DFT results

crystal  symmetry  system  method  remark  result
α-cristobalite SiO2(101) with 2.4 OSiMe3 and 2.4 OH per nm²  -  reaction O-H* + WF6 → O-WF5* + HF (first ligand exchange), 1.63 nm² cell  transition-state theory on HSE06-D3(BJ)//r²SCAN+rVV10 with a ωB97M-V cluster correction  r2SCAN+rVV10 missed its lab check on barriers  log10 of the reaction rate per free site (s⁻¹) from the gas phase at 1 Torr and 100 °C -9.6; log10 of the reaction rate per free site (s⁻¹) from the gas phase at 1 Torr and 200 °C -7.5; log10 of the reaction rate per free site (s⁻¹) from the gas phase at 1 Torr and 300 °C -6.1; log10 of the reaction rate per free site (s⁻¹) from the gas phase at 1 Torr and 400 °C -5.1; common logarithm of the rate coefficient in s⁻¹ for reaction from the adsorbed state at T = 100 °C -2.6; common logarithm of the rate coefficient in s⁻¹ for reaction from the adsorbed state at T = 200 °C 0.3
ditungsten carbide  P-31m  Mn diffusing by the vacancy mechanism, substituting for W, as a complex with a vacant W site  r²SCAN  -  QTAIM (Bader) net atomic charge of Mn at the saddle point 0.71 e; Mn magnetic moment at the saddle point 2.81 Bohr magnetons; transition-state relaxation volume -5.5 Å3; minimum Mn-C distance at the transition state 2.02 angstrom; minimum Mn-W distance at the transition state 2.54 angstrom